{"compound": "HNMe2 adsorbed on bare amorphous Al2O3", "system": "coverage 0.90 per nm², intact", "method": "r2SCAN+rVV10", "remark": "one small patch, and a learned potential made the glass", "deformation energy of the surface [eV]": 0.33, "deformation energy of the adsorbate [eV]": 0.03, "interaction energy of the deformed adsorbate and surface [eV]": -2.27, "nonlocal dispersion term of the adsorption energy [eV]": -0.19}